Simulation summary

EtI adsorbed on Si(100)-(2×1), with one H on each dimer atom, not dissociated, surface concentration 0.85E14 cm-2
functional: r²SCAN+rVV10
shortest nonbonded distance from adsorbate I to surface H: 3.19 Å
largest change in I-C bond length on adsorption: 0.005 Å
largest change in C-H bond length on adsorption: 0.002 Å
largest change in C-C bond length on adsorption: -0.001 Å